Crystal; System; Theory; Remark; Pt 4f7/2 binding energy (referenced to the Fermi level, calibrated to one measured line) [eV]; Pt 4f7/2 CLS relative to the substrate component [eV]
bare Pt(111); "surface Pt atom (bonded to H and 9 Pt; level with the adsorbate-free surface's top heavy atom; one of 3 alike) beside the adsorbed product of the step SiH4 → SiH3* + H*, coverage 0.94 per nm²"; PBEsol ΔSCF on r2SCAN+rVV10 geometries; "its lab check passed, but had no case like this; the program warned about the relaxation's electronic state; the product may have lower forms"; 70.83; -0.24